{"compound": "GeSe", "system": "sheet", "method": "LDA", "electron affinity [eV]": 3.71}
{"compound": "Zn₂AsBr", "space_group": "R3m, No. 160", "system": "(112̄0) facet, 6.1 Å film", "method": "LDA", "electron affinity [eV]": 4.20}
{"compound": "ordered GaTe₀.₅Se₀.₅", "space_group": "P6₃mc, No. 186", "system": "2D sheet, 2 layers", "method": "optB88-vdW", "remark": "doubtful", "electron affinity [eV]": 4.16}
{"compound": "SnGe₂N₄", "space_group": "P2₁/m, No. 11", "system": "(010) facet, 4.8 Å film", "method": "PBEsol", "electron affinity [eV]": 5.81}
{"compound": "RuS₂", "space_group": "Pnnm, No. 58", "system": "(001) facet, 9.0 Å film", "method": "PBE", "electron affinity [eV]": 4.88}
{"compound": "GeSi₂C₂Sn", "space_group": "P3m1, No. 156", "system": "(112̄0) facet, 7.0 Å film", "method": "PBEsol", "electron affinity [eV]": 4.31}
{"compound": "LiCaN", "space_group": "Pnma", "system": "(010) surface, 7.3 Å film", "method": "PBEsol", "electron affinity [eV]": 2.30}
{"compound": "NaBiSSe", "space_group": "Pmn21", "system": "(100) surface, 4.2 Å film", "method": "PBE", "electron affinity [eV]": 3.03}
{"compound": "Al₂InN₃", "space_group": "P3m1, No. 156", "system": "(112̄0) facet, 9.8 Å film", "method": "r2SCAN", "electron affinity [eV]": 3.80}
{"compound": "AlInSc₃N₅", "space_group": "Imm2, No. 44", "system": "(010) facet, 4.5 Å film", "method": "PBE", "electron affinity [eV]": 2.51}
{"compound": "ordered Mg₀.₂₅Cd₀.₇₅O", "space_group": "Cm, No. 8", "system": "(010) facet, 7.1 Å film", "method": "PBE", "electron affinity [eV]": 4.71}
{"compound": "HfTiO4", "space_group": "I-4m2", "system": "(100) surface, 7.8 Å film", "method": "r2SCAN", "electron affinity [eV]": 3.71}
{"compound": "MoW₂S₆", "space_group": "Cm, No. 8", "system": "2D sheet, 1 layer", "method": "HSE06@PBE", "electron affinity [eV]": 3.52}
{"compound": "InTe", "space_group": "C2/m, No. 12", "system": "(110) facet, 8.3 Å film", "method": "r2SCAN+rVV10", "electron affinity [eV]": 4.76}
{"compound": "SnF₂", "space_group": "Fm3̄m, No. 225", "system": "(111) facet, 16.7 Å film", "method": "LDA", "electron affinity [eV]": 2.60}
{"compound": "Ga₂AlIn₃Se₄Te₂", "system": "2D sheet", "method": "PBE0@PBE", "remark": "doubtful", "electron affinity [eV]": 3.34}